{"compound": "orthorhombic In3AlAs2Sb2", "space_group": "#38", "system": "neutral Sb_Al defect, 32-atom supercell, referenced to the pure elements", "method": "DFT-PBEsol", "ΔEf [eV]": 1.33}